Calculated properties

Within rev-vdW-DF2//r2SCAN+rVV10, the etch step (*N)2(*NH)Si(OH) + H2O(g) → (*N)(*NH)Si(OH)2 + *NH (H2O breaking the Si-N back bond (to *N)) on a-Si3N4 surface model with 4.3 NH2 sites and 4.3 NH sites per nm² (reacting Si: initial d(Si-O) = 1.64 Å, d(Si-N) = 1.71, 1.79, 1.86 Å, 1.86 Å bond broken, 1.16 nm² supercell) (remark: r2SCAN+rVV10 missed its lab check on barriers; a higher saddle may lie on the way; its edge-sharing tetrahedra may be unusually reactive; one patch of a glass that a learned potential made; one site of one small amorphous model; the surface is metastable, as it has a lower form) is found to have an activation energy E_a with respect to the adsorbed reactant state of 1.54 eV, a relative TS energy (separated reactants = 0) of 0.80 eV and a backward barrier of 2.44 eV.